First-principles data

Compound & Space group & Case & Method & Calculated band gap [eV] \\
\hline
Cs5Au2Bi & C2/m & no spin & DFT (PBE) & 0.27 \\
Tl2HgO2 & Cmce & - & hybrid DFT (HSE06) & 1.87 \\
Rb2HfF6 & P-3m1 & - & hybrid DFT (HSE06) & 9.53 \\
BaPb2Cl6 (barium lead chloride) & P-3m1 & - & G0W0 with spin-orbit coupling & 4.91 \\